Calculated properties

HSE06 predicts that tetragonal Mg₄CuGa (I422) (at p = 6 GPa) has a computed energy gap of 0.00 eV. HSE06 gives KHSe (P21/m) (remark: doubtful: it relaxed to a cell whose proportions differ from the given one's by over 8%) a computed energy gap of 3.68 eV. PBEsol gives Hf6Co4Cu5Au (Amm2) (at 12 GPa) a cell volume per atom of 14.2 Å³/atom. mTASK gives rhombohedral AuTaBr₆ (R3̄) (at p = 8 GPa) an electron band mass of 0.85 m₀. MS2 predicts that LiGeBiTe3 (P3m1) has a cell volume per atom of 27.6 Å³/atom. HSE06+D3(BJ) gives trigonal HfZrPtS₆ (P3m1) (fixed HfTiPtS₆ cell) a computed direct gap Eg,dir of 2.020 eV. PBEsol predicts that pyrite-type MgSe₂ (Pa3̄) has a total (electronic + ionic) dielectric constant of 11.3. PBEsol gives orthorhombic ordered GaSbSe₁.₅Te₁.₅ (Imm2) a cell volume per atom of 25.5 Å³/atom. N12 gives monoclinic Pb₃Hg₃SeTe₅ (Cm) (remark: doubtful: it includes the strain energy of another functional's geometry) an E_form of -0.15 eV per atom. RPA@r²SCAN predicts that orthorhombic SO₂ (Aea2) (remark: doubtful: it includes the strain energy of another functional's geometry) has an E_form of -1.12 eV per atom. HSE06 predicts that orthorhombic Hf₂PdO (Cmcm) has an E_form of -1.53 eV per atom. PBEsol gives YCoIn (C2/m) a DOS within ~0.2 eV of EF of 0.915 states/eV per atom, a G_VRH of 29.03 GPa, an isotropic Young's modulus in the Voigt–Reuss–Hill (VRH) scheme of 78.14 GPa, a Voigt-Reuss-Hill Poisson ratio ν_VRH of 0.346, a polycrystalline P-wave velocity of 4.112 km/s and a polycrystalline transverse sound velocity of 1.996 km/s. TM predicts that monoclinic OsRuFe₂P₄ (Pm) has a magnetic moment of 0.03 Bohr magnetons per atom. PBEsol predicts that Co3AgCu4In4 (P3m1) has a cell volume per atom of 14.5 Å³/atom. r2SCAN gives monoclinic V₁₀NbW (P2/m) a DOS within ~0.4 eV of EF of 1.436 states/eV per atom and an energy relative to the C2/m ordering of -1.976 meV atom⁻¹. SevenNet-0 (machine-learned potential) gives BaReF6 (R-3m) a G_VRH of 11.07 GPa, an isotropic Young's modulus in the Voigt–Reuss–Hill (VRH) scheme of 30.86 GPa, a C11 of 59.34 GPa, a C12 of 44.41 GPa, a C13 of 36.81 GPa and a C33 of 81.09 GPa.